Relaxed structures from a DFT study of As on N's site at the perfect screw dislocation in BN (F-43m)

They can include metastable forms and reference structures, such as a clean host or a free molecule. Learned potentials proposed many of the starting structures, and made any amorphous part.

The defect in the dipole's cell (AsB288N287, charge +1, net moment 1 μB), relaxed in r2SCAN:
576
Lattice="13.5706 -12.5353 1.2763 13.1723 12.5353 -1.2763 0 0 10.2107" pbc="T T T"
N 7.884 5.985 -0.604
B 9.376 6.49 -0.479
N 9.376 8.035 -0.457
N 10.878 3.883 -0.352
N 16.78 6.031 -0.357
B 18.259 6.558 -0.433
N 15.312 3.931 -0.273
B 12.353 4.418 -0.31
B 16.778 4.472 -0.329
N 12.346 5.979 -0.335
B 13.819 6.518 -0.31
N 13.814 8.081 -0.285
B 10.856 8.561 -0.342
B 15.283 8.621 -0.278
N 10.855 10.111 -0.258
N 13.869 1.823 -0.156
B 15.32 2.368 -0.192
N 15.266 10.188 -0.2
B 12.309 10.667 -0.173
N 12.473 -0.289 0.03
B 9.512 0.201 0.008
B 25.106 0.215 0.004
B 2.744 0.286 0.022
B 13.913 0.256 -0.017
B 16.917 -1.81 0.192
N 8.153 -0.385 0.246
B 7.04 0.394 0.244
N 2.716 1.853 0.166
N 11.046 -2.396 0.253
B 4.161 2.4 0.25
B 21.903 2.428 0.26
N 4.163 3.952 0.34
N 9.573 -4.477 0.455
B 19.934 -3.926 0.507
N 19.924 -2.373 0.456
B 8.08 -1.864 0.484
N 7.131 1.862 0.511
N 21.983 3.956 0.478
B 5.638 4.474 0.458
B 7.13 6.525 0.604
N 20.439 1.842 0.732
B 6.571 -3.897 0.765
N 6.572 -2.332 0.813
B 21.418 -1.936 0.765
B 8.651 2.332 0.795
N 8.641 3.889 0.765
B 18.999 4.479 0.817
N 10.122 5.964 0.845
N 19.008 6.031 0.797
N 5.086 -4.416 0.865
N 17.523 3.954 0.936
B 10.13 4.407 0.866
B 11.603 6.492 0.921
B 16.036 6.545 0.942
N 11.6 8.048 0.949
N 21.481 -0.492 0.983
B 20.404 0.355 1.01
B 17.513 2.4 1.022
N 13.1 3.904 0.998
B 14.568 4.444 0.993
N 14.564 6.007 0.966
N 16.032 8.108 0.965
B 13.069 8.591 1.003
B 3.551 -1.807 1.082
N 11.659 1.797 1.08
N 16.069 1.851 1.108
B 13.117 2.339 1.079
N 13.056 10.157 1.083
B 14.512 10.703 1.12
N 25.854 -0.296 1.242
B 22.886 -0.047 1.184
N 10.289 -0.318 1.343
N 14.667 -0.262 1.3
N 3.5 -0.233 1.252
N 19.06 -0.219 1.3
B 11.719 0.227 1.265
B 0.555 0.255 1.291
B 4.919 0.328 1.333
B 16.105 0.284 1.252
N 11.918 -10.73 1.449
B 14.707 -1.829 1.432
B 13.358 -10.192 1.455
B 13.267 -3.932 1.55
N 13.251 -2.37 1.469
N 17.684 -2.332 1.549
B 10.299 -1.878 1.526
N 4.909 1.88 1.524
N 13.318 -8.619 1.552
B 14.78 -8.084 1.559
N 14.77 -6.521 1.587
B 11.805 -6.023 1.633
B 16.24 -5.99 1.611
N 11.797 -4.467 1.605
N 16.232 -4.427 1.588
B 17.705 -3.903 1.629
B 19.149 -1.81 1.578
B 10.335 -8.106 1.684
N 10.321 -6.55 1.708
N 8.835 -2.415 1.703
As 22.76 1.748 1.667
B 6.363 2.412 1.707
N 19.212 -6.514 1.758
B 8.826 -3.949 1.775
N 6.39 3.943 1.784
N 20.699 -4.458 1.872
B 21.239 4.457 1.889
N 7.885 5.987 1.949
B 7.323 -5.99 1.95
N 7.326 -4.437 1.959
N 19.751 3.945 2.048
B 7.886 4.435 1.954
B 22.2 -3.974 2.056
N 22.208 -2.449 2.128
B 19.712 2.412 2.132
B 9.377 6.49 2.076
B 18.26 6.557 2.121
N 9.378 8.036 2.1
B 4.335 -3.896 2.2
B 5.785 -1.794 2.246
N 9.428 1.776 2.23
N 10.878 3.883 2.201
B 12.354 4.417 2.243
B 16.78 4.471 2.225
N 12.347 5.978 2.219
N 16.781 6.03 2.196
B 13.82 6.518 2.243
B 10.86 8.557 2.219
N 4.319 -2.325 2.279
B 23.688 -1.93 2.317
N 18.264 1.876 2.303
B 10.897 2.317 2.282
N 15.313 3.931 2.28
N 13.815 8.081 2.268
B 15.284 8.62 2.274
N 10.86 10.103 2.311
N 13.87 1.823 2.397
B 15.322 2.368 2.362
N 15.267 10.188 2.353
B 12.311 10.666 2.386
N 23.687 -0.401 2.494
N 1.304 -0.263 2.529
N 5.7 -0.204 2.528
B 13.914 0.256 2.536
B 18.283 0.321 2.494
N 12.473 -0.289 2.583
N 16.864 -0.236 2.577
B 9.512 0.201 2.561
B 25.109 0.206 2.562
B 2.744 0.286 2.576
N 14.095 -10.71 2.706
B 15.54 -10.165 2.743
B 12.503 -1.854 2.722
B 16.919 -1.809 2.746
N 2.716 1.853 2.721
B 11.314 -10.139 2.816
N 15.525 -8.6 2.826
N 14.017 -4.442 2.838
B 15.484 -3.91 2.831
N 11.046 -2.396 2.806
N 15.463 -2.345 2.752
N 8.153 -0.385 2.799
B 7.041 0.394 2.797
B 4.161 2.401 2.804
N 11.127 -8.593 2.906
B 12.58 -8.076 2.867
B 16.989 -8.063 2.881
N 12.561 -6.527 2.889
N 16.987 -6.505 2.91
B 14.028 -6.001 2.864
B 11.051 -3.952 2.893
N 4.164 3.954 2.894
B 9.572 -6.027 3.033
B 18.465 -5.983 2.985
N 9.573 -4.479 3.009
N 18.46 -4.422 2.965
N 19.943 -2.339 3.012
B 8.08 -1.865 3.036
B 5.639 4.476 3.011
B 19.946 -3.908 3.062
N 7.132 1.862 3.064
N 21.977 3.953 3.121
N 8.076 -6.529 3.161
B 21.891 2.412 3.228
B 7.132 6.53 3.156
B 6.572 -3.897 3.318
B 21.451 -1.869 3.331
B 8.651 2.332 3.348
N 8.641 3.889 3.318
N 5.086 -4.417 3.417
N 6.572 -2.333 3.365
N 20.434 1.89 3.396
B 10.13 4.407 3.419
B 18.999 4.482 3.38
N 10.123 5.964 3.398
N 19.008 6.032 3.35
N 17.524 3.954 3.49
B 14.568 4.444 3.546
N 14.564 6.006 3.519
B 11.604 6.491 3.475
B 16.037 6.544 3.495
N 11.602 8.047 3.504
N 16.032 8.108 3.517
B 3.552 -1.807 3.635
N 21.517 -0.373 3.564
B 20.397 0.401 3.608
N 11.66 1.797 3.632
B 13.117 2.339 3.632
B 17.517 2.4 3.581
N 13.101 3.903 3.551
B 13.071 8.591 3.557
N 13.059 10.156 3.638
N 16.071 1.851 3.661
B 14.514 10.702 3.674
N 25.855 -0.299 3.802
N 3.5 -0.234 3.805
B 11.719 0.227 3.818
B 22.872 0.19 3.842
B 0.555 0.253 3.849
B 16.106 0.285 3.805
N 10.289 -0.318 3.896
N 14.668 -0.262 3.853
N 19.062 -0.208 3.857
B 4.92 0.328 3.886
B 13.364 -10.194 4.048
N 13.251 -2.37 4.022
B 14.707 -1.829 3.985
N 11.938 -10.734 4.054
N 13.32 -8.618 4.113
B 14.781 -8.083 4.116
N 14.771 -6.52 4.141
N 16.234 -4.425 4.141
B 13.268 -3.932 4.103
N 17.689 -2.327 4.102
B 10.3 -1.878 4.079
B 19.154 -1.798 4.132
N 4.909 1.88 4.078
B 11.805 -6.023 4.188
B 16.242 -5.988 4.165
N 11.797 -4.467 4.159
B 17.708 -3.898 4.182
B 10.331 -8.103 4.256
N 10.321 -6.551 4.266
N 19.214 -6.51 4.31
B 8.827 -3.949 4.329
N 8.835 -2.415 4.255
N 22.771 1.807 4.257
B 6.364 2.413 4.26
N 6.39 3.944 4.337
N 20.703 -4.448 4.424
B 7.323 -5.989 4.508
N 7.327 -4.436 4.512
B 7.886 4.436 4.505
B 21.243 4.479 4.453
N 7.886 5.99 4.501
B 22.201 -3.958 4.604
N 19.742 3.963 4.616
B 9.377 6.494 4.626
N 9.377 8.046 4.647
N 22.207 -2.417 4.673
B 19.701 2.424 4.699
N 16.781 6.031 4.749
B 18.259 6.559 4.675
B 4.335 -3.896 4.752
N 4.319 -2.325 4.832
B 5.785 -1.794 4.799
N 9.428 1.776 4.783
B 10.897 2.316 4.834
N 10.878 3.882 4.753
N 15.312 3.931 4.832
B 12.354 4.417 4.795
B 16.779 4.472 4.78
N 12.348 5.977 4.771
B 13.821 6.517 4.795
N 13.816 8.081 4.821
B 10.856 8.569 4.764
B 15.284 8.62 4.827
B 23.676 -1.892 4.854
N 13.87 1.823 4.95
N 18.256 1.882 4.869
B 15.322 2.368 4.915
N 10.851 10.129 4.85
N 15.268 10.187 4.906
B 12.308 10.674 4.934
N 23.663 -0.323 5.04
N 1.306 -0.265 5.083
N 12.473 -0.289 5.136
N 5.7 -0.204 5.08
N 16.863 -0.235 5.131
B 9.512 0.201 5.113
B 25.096 0.225 5.116
B 2.745 0.285 5.13
B 13.913 0.256 5.088
B 18.281 0.327 5.053
N 14.102 -10.711 5.274
B 15.544 -10.165 5.303
N 15.463 -2.346 5.305
B 12.503 -1.854 5.275
B 16.92 -1.808 5.299
B 7.041 0.394 5.349
N 2.718 1.852 5.277
B 11.098 -10.2 5.405
N 15.526 -8.6 5.382
B 12.562 -8.107 5.418
B 16.99 -8.062 5.435
N 12.548 -6.545 5.442
B 14.023 -6.01 5.416
N 14.013 -4.447 5.39
B 11.051 -3.951 5.446
B 15.483 -3.912 5.384
N 11.046 -2.396 5.359
N 8.154 -0.385 5.351
B 4.163 2.401 5.358
N 4.164 3.954 5.447
N 11.08 -8.639 5.465
N 16.987 -6.505 5.464
B 18.465 -5.981 5.538
N 18.461 -4.42 5.518
B 9.571 -6.022 5.59
N 9.573 -4.476 5.563
B 19.947 -3.905 5.615
N 19.945 -2.337 5.567
B 8.08 -1.864 5.589
N 7.132 1.862 5.616
B 22.027 2.341 5.613
N 22.003 3.912 5.635
B 5.639 4.476 5.564
N 8.072 -6.514 5.726
B 7.132 6.529 5.708
B 6.572 -3.896 5.872
N 6.572 -2.332 5.918
B 21.452 -1.865 5.892
N 20.487 1.871 5.891
B 8.652 2.332 5.9
N 8.641 3.889 5.87
B 18.998 4.487 5.93
N 10.123 5.965 5.948
N 19.005 6.038 5.907
N 5.086 -4.415 5.97
N 17.521 3.957 6.045
B 10.13 4.407 5.97
B 11.603 6.493 6.024
B 16.036 6.545 6.047
N 11.6 8.051 6.05
N 21.522 -0.382 6.134
B 20.407 0.399 6.145
B 17.512 2.402 6.135
N 13.1 3.903 6.103
B 14.567 4.444 6.098
N 14.563 6.007 6.071
N 16.032 8.109 6.07
B 13.07 8.593 6.107
B 3.553 -1.807 6.187
N 11.659 1.797 6.185
N 16.067 1.852 6.215
B 13.116 2.339 6.184
N 13.057 10.159 6.186
B 14.513 10.703 6.224
N 25.85 -0.291 6.35
N 10.289 -0.317 6.448
N 14.667 -0.262 6.405
N 3.501 -0.234 6.357
N 19.066 -0.206 6.408
B 11.719 0.227 6.37
B 22.882 0.199 6.376
B 0.551 0.255 6.398
B 4.92 0.328 6.438
B 16.104 0.285 6.359
B 14.707 -1.83 6.537
N 11.867 -10.734 6.588
B 13.33 -10.192 6.583
N 13.251 -2.371 6.575
B 10.299 -1.877 6.632
N 4.911 1.88 6.63
N 13.307 -8.626 6.662
B 14.776 -8.087 6.667
N 14.767 -6.525 6.693
B 11.801 -6.029 6.74
B 16.24 -5.99 6.717
N 11.796 -4.47 6.711
N 16.232 -4.427 6.693
B 13.266 -3.935 6.655
B 17.708 -3.899 6.734
N 17.689 -2.327 6.654
B 19.155 -1.798 6.685
N 22.796 1.787 6.724
B 10.324 -8.112 6.802
N 10.319 -6.555 6.817
N 8.835 -2.414 6.808
B 6.364 2.412 6.812
N 19.214 -6.511 6.863
B 8.826 -3.947 6.882
N 6.39 3.942 6.889
N 20.703 -4.45 6.975
B 21.25 4.453 6.982
B 7.323 -5.985 7.061
N 7.325 -4.432 7.067
B 7.886 4.435 7.058
N 7.885 5.986 7.052
B 22.2 -3.961 7.155
N 22.207 -2.424 7.225
B 19.723 2.417 7.226
N 19.749 3.953 7.156
B 9.377 6.49 7.177
B 18.257 6.561 7.226
N 9.377 8.037 7.196
B 4.334 -3.895 7.305
N 9.428 1.777 7.335
N 10.878 3.883 7.305
B 12.353 4.418 7.347
B 16.776 4.474 7.33
N 12.346 5.979 7.322
N 16.778 6.032 7.302
B 13.819 6.518 7.347
B 10.856 8.563 7.311
N 4.319 -2.324 7.385
B 23.674 -1.89 7.401
B 5.785 -1.793 7.352
N 18.263 1.881 7.41
B 10.897 2.317 7.386
N 15.31 3.932 7.384
N 13.814 8.082 7.372
B 15.283 8.621 7.379
N 10.853 10.115 7.393
N 13.867 1.823 7.502
B 15.317 2.368 7.466
N 15.267 10.188 7.458
B 12.31 10.671 7.483
N 1.305 -0.263 7.632
N 23.664 -0.323 7.585
N 5.7 -0.203 7.633
B 13.912 0.255 7.641
B 18.282 0.327 7.601
N 12.472 -0.29 7.688
N 16.864 -0.235 7.682
B 9.512 0.201 7.666
B 25.097 0.225 7.666
B 2.745 0.285 7.68
N 14.082 -10.711 7.815
B 15.535 -10.166 7.849
B 12.502 -1.855 7.828
N 2.716 1.852 7.823
B 11.101 -10.212 7.937
N 15.521 -8.603 7.932
N 14.012 -4.449 7.943
B 15.482 -3.913 7.936
N 11.045 -2.397 7.911
N 15.462 -2.347 7.857
B 16.919 -1.809 7.851
N 8.154 -0.384 7.904
B 7.041 0.395 7.902
B 4.162 2.4 7.907
N 11.079 -8.643 8.014
B 12.556 -8.11 7.97
B 16.988 -8.064 7.986
N 12.546 -6.547 7.994
N 16.985 -6.507 8.015
B 14.02 -6.012 7.969
B 11.051 -3.953 7.998
N 4.163 3.952 7.998
B 9.57 -6.027 8.139
B 18.464 -5.984 8.09
N 9.572 -4.478 8.115
N 18.459 -4.424 8.07
N 19.943 -2.343 8.119
B 8.08 -1.863 8.142
B 22.032 2.336 8.096
B 5.638 4.473 8.115
B 19.945 -3.911 8.167
N 7.132 1.862 8.169
N 22.007 3.906 8.163
N 8.076 -6.527 8.266
B 7.13 6.524 8.26
B 6.571 -3.893 8.423
B 21.449 -1.878 8.442
N 20.49 1.859 8.413
N 8.641 3.889 8.423
N 5.084 -4.413 8.523
N 6.571 -2.329 8.471
B 8.651 2.332 8.453
B 10.13 4.407 8.523
B 18.995 4.483 8.474
N 10.122 5.964 8.501
N 19.004 6.035 8.454
N 17.518 3.956 8.592
N 14.563 6.007 8.624
B 11.603 6.493 8.577
B 16.035 6.546 8.6
N 11.6 8.05 8.603
N 16.031 8.109 8.623
B 3.552 -1.807 8.74
N 21.522 -0.393 8.678
B 20.407 0.391 8.685
N 11.659 1.797 8.738
B 13.116 2.339 8.737
B 17.507 2.401 8.677
N 13.099 3.904 8.656
B 14.567 4.445 8.651
B 13.069 8.592 8.659
N 13.056 10.158 8.738
N 16.063 1.851 8.762
B 14.513 10.703 8.777
N 25.854 -0.294 8.899
N 3.501 -0.234 8.909
B 11.719 0.227 8.923
B 22.882 0.185 8.906
B 0.555 0.254 8.947
B 16.103 0.285 8.909
N 10.289 -0.317 9.001
N 14.666 -0.263 8.957
N 19.066 -0.21 8.96
B 4.92 0.328 8.991
N 11.869 -10.736 9.131
B 13.33 -10.193 9.129
N 13.25 -2.372 9.127
B 14.706 -1.83 9.09
N 13.306 -8.627 9.213
B 14.775 -8.088 9.218
N 14.766 -6.525 9.245
N 16.231 -4.429 9.245
B 13.266 -3.935 9.208
N 17.686 -2.331 9.206
B 10.299 -1.877 9.184
B 19.151 -1.808 9.237
N 22.801 1.784 9.205
N 4.909 1.88 9.182
B 10.326 -8.115 9.347
B 11.801 -6.03 9.292
B 16.238 -5.991 9.269
N 11.795 -4.471 9.263
B 17.705 -3.903 9.286
N 10.319 -6.556 9.368
N 19.212 -6.515 9.415
B 8.826 -3.947 9.433
N 8.835 -2.414 9.36
B 6.364 2.412 9.365
N 6.389 3.942 9.442
N 20.699 -4.461 9.527
B 21.236 4.485 9.518
B 7.32 -5.983 9.603
N 7.325 -4.432 9.614
B 7.886 4.434 9.611
B 22.199 -3.976 9.704
N 19.741 3.952 9.7
N 22.203 -2.451 9.768
B 19.691 2.411 9.765
B 4.334 -3.895 9.858
N 4.318 -2.324 9.938
B 23.68 -1.921 9.936
B 5.785 -1.793 9.905
N 9.428 1.776 9.888
B 10.897 2.317 9.939
N 18.244 1.879 9.95
N 23.674 -0.379 10.106
B 18.276 0.324 10.149
N 1.305 -0.263 10.185
N 5.7 -0.204 10.186
N 16.861 -0.238 10.233
N 14.096 -10.71 10.357
B 15.542 -10.166 10.396
N 15.461 -2.347 10.409
B 12.502 -1.855 10.38
B 11.11 -10.21 10.477
N 15.524 -8.602 10.482
B 12.56 -8.108 10.522
B 16.988 -8.065 10.538
N 12.547 -6.545 10.546
B 14.022 -6.011 10.521
N 14.012 -4.448 10.495
B 15.481 -3.913 10.489
N 11.08 -8.642 10.565
N 16.984 -6.509 10.568
B 18.461 -5.989 10.643
N 18.454 -4.433 10.622
B 11.051 -3.952 10.55
B 9.571 -6.023 10.688
N 8.07 -6.513 10.806
